Simulation summary

We ran PBEsol+DMFT on Ti$_6$HfAl (space group No. 187) (-0.5% biaxial strain in the (0001) plane) and found that its calculated band gap is 0.00 eV.
When CaPd$_2$ (space group No. 74) is calculated with hybrid DFT (HSE06), the mean atomic volume is 20.4 Å³ per atom.